- Li2TaNbO6 (C2, monoclinic): r2SCAN meta-GGA (remark: doubtful: it includes the strain energy of another functional's geometry) LiNbO3–LiTaO3 mixing energy (C2/m endmembers as reference) 0.818 meV per atom